DFT results

TiSiGe2 (P-4m2), (3,3) superlattice by PBE => density of states within about 0.4 eV of the Fermi level 0.428 states/eV per atom
ScInSTe2, 2D sheet, two monolayers in the same orientation, sulfur above tellurium by HSEsol (remark: doubtful) => ionization potential 4.95 eV
In2CuAgSe2S2 (C2), (1,1) superlattice by LDA => computed band gap 0.00 eV
vacancy-ordered double perovskite cesium chlorostannate by PET-OMat-S (machine-learned potential) => formation energy -1.72 eV per atom